Calculated properties

Task: estimate the r2SCAN+rVV10 result for TlIn7S8 in R3m.
Answer: net magnetic moment 0.00 μB per atom

Task: estimate the r2SCAN meta-GGA result for MgCdS2 in I-42d.
Answer: net magnetic moment 0.00 μB per atom

Task: estimate the HSE06 hybrid DFT result for SrLaZrTaO4N2 in P2_1.
Answer: net magnetic moment 0.00 μB per atom

Q: What does r2SCAN meta-GGA give for CaSiTeO6 in P-6c2?
A: The net magnetic moment is 0.00 μB per atom.

Q: What does r2SCAN+rVV10 give for Cd2GaAsS2 in Cmc2_1?
A: The net magnetic moment is 0.00 μB per atom.

Q: What does r2SCANh give for KBiTa4O4F16 in Pnn2?
A: The net magnetic moment is 0.00 μB per atom.

Task: estimate the r2SCAN meta-GGA result for TiNiPt2 in P4/mmm.
Answer: net magnetic moment 0.00 μB per atom

Q: What does r2SCANh give for CdAu2SiS4 in I-42d?
A: The net magnetic moment is 0.00 μB per atom.

Q: What does r2SCAN meta-GGA give for Ce3MnC3 in Cmcm?
A: The net magnetic moment is 0.00 μB per atom.

Task: estimate the r2SCAN meta-GGA result for Pb3Re3O11 in Pn-3.
Answer: net magnetic moment 0.00 μB per atom

Task: estimate the GGA-PBEsol result for Zr3Mo3GeC5 in R3m.
Answer: net magnetic moment 0.00 μB per atom

Task: estimate the HSE06 hybrid DFT result for K5Cu7O6 in Immm.
Answer: net magnetic moment 0.00 μB per atom

Task: estimate the r2SCAN meta-GGA result for Au in P4132.
Answer: net magnetic moment 0.00 μB per atom

Task: estimate the r2SCAN meta-GGA result for BaCeO3 in R-3.
Answer: net magnetic moment 0.00 μB per atom

Task: estimate the GGA-PBEsol result for Pd4Ag3Cd in I4/mmm.
Answer: net magnetic moment 0.00 μB per atom

Q: What does r2SCAN meta-GGA give for HfPtZn2 in Fm-3m?
A: The net magnetic moment is 0.00 μB per atom.

Q: What does r2SCAN meta-GGA give for AcTiO3 in I4/mcm?
A: The net magnetic moment is 0.00 μB per atom.

Q: What does r2SCAN meta-GGA give for CrFeB8 in P2_1/c?
A: The net magnetic moment is 0.00 μB per atom.

Task: estimate the r2SCAN+rVV10 result for TiV2 in P-3m1.
Answer: net magnetic moment 0.00 μB per atom

Task: estimate the r2SCAN meta-GGA result for SrCa3Si4 in Pmm2.
Answer: net magnetic moment 0.00 μB per atom

Task: estimate the r2SCAN+rVV10 result for Mg2GaWO(OH)5Se2 in Pm.
Answer: net magnetic moment 0.00 μB per atom

Q: What does r2SCAN meta-GGA give for Hf7TiO16 in P-42m?
A: The net magnetic moment is 0.00 μB per atom.

Q: What does r2SCAN meta-GGA give for AuBr in P4_2/ncm?
A: The net magnetic moment is 0.00 μB per atom.

Q: What does r2SCAN meta-GGA give for CaBeP2 in Pnma?
A: The net magnetic moment is 0.00 μB per atom.